AlB2-type B$_{2}$V (uniaxial [0001] strain of +1.5%) was studied in PBEsol (remark: without LO-TO splitting), where its highest zone-center phonon frequency equals 955 cm-1. Within PBEsol, YTiNb$_{2}$Ge$_{2}$ (yttrium titanium niobium germanide) (space group P4mm) (remark: without LO-TO splitting) is found to have a highest zone-center phonon frequency of 282 cm-1. Within LDA, PdSi (palladium silicide) (space group P4/nmm) (remark: without LO-TO splitting) is found to have a highest zone-center phonon frequency of 364 cm-1. PNO (space group P-4) was studied in r2SCAN (remark: without LO-TO splitting), where its highest zone-center phonon frequency equals 1299 cm-1. Within SevenNet-l3i5 (machine-learned potential), ScAgCd$_{2}$ intermetallic (space group Fm$\bar{3}$m) ((111) in-plane biaxial strain of +1.6%) (remark: without LO-TO splitting) is found to have a highest zone-center phonon frequency of 163 cm-1. Within r2SCAN, Fe$_{3}$Ga intermetallic (space group Immm) (uniaxial [010] strain of -1%) (remark: without LO-TO splitting) is found to have a highest zone-center phonon frequency of 294 cm-1. K2HgSiSe4 (space group I-42m) (-1.2% uniaxial strain along [001]) was studied in PBEsol (remark: without LO-TO splitting), where its highest zone-center phonon frequency equals 390 cm-1. NaCuF$_{2}$ (sodium copper fluoride) (space group P6$_{3}$/mmc) was studied in PET-MAD-S 1.6 (machine-learned potential) (remark: without LO-TO splitting), where its highest zone-center phonon frequency equals 349 cm-1.